Calculated properties

non-crystalline InGaZnO$_4$, O atom (neighbours Ga at 1.80 Å (which has 4 O), Zn at 1.91 Å (4 O), In at 2.18 Å (5 O)), defect-free, quenched sample 1, 1 eV broadening, energy scale calibrated to ZnO's measured peak by r2SCAN with half a core hole (remark: such values missed their lab check; a learned potential made the glass) -> photon energy at which the O K-edge absorption cross section first reaches 0.25 Mb 531.88 eV, normalized first moment of the O K-edge XAS spectrum over 528–548 eV 538.96 eV, energy position of peak 1 of 2 in the O K-edge X-ray absorption near-edge structure 535.2 eV, photon energy of O K-edge absorption peak 2 of 2 545.6 eV